First-principles data

| compound | symmetry | case | functional | remark | result |
|---|---|---|---|---|---|
| CoSr<sub>2</sub>N<sub>2</sub>O<sub>8</sub> | C2/m, monoclinic | at a pressure of 4 GPa | LDA+U | - | largest local spin magnetic moment μ<sub>spin</sub> 2.546 Bohr magnetons |
| MnCu<sub>2</sub>SiS<sub>3</sub>Se | Cm, monoclinic | - | r²SCAN0 | - | largest local spin magnetic moment μ<sub>spin</sub> 4.529 Bohr magnetons |
| CuAs2O4 | P42/mbc | +0.75% biaxial strain in the (110) plane | rev-vdW-DF2 | - | largest local spin magnetic moment μ<sub>spin</sub> 0.608 Bohr magnetons; strain energy E<sub>s</sub> 0.427 meV/atom; half-trace of the in-plane stress tensor (compression negative) 0.829 GPa |
| FeLiI<sub>4</sub> | P2/m, monoclinic | AFM, alternating (001) planes | vdW-DF-cx | doubtful: a label or description may not fit the structure that was computed | largest local spin magnetic moment μ<sub>spin</sub> 3.465 Bohr magnetons |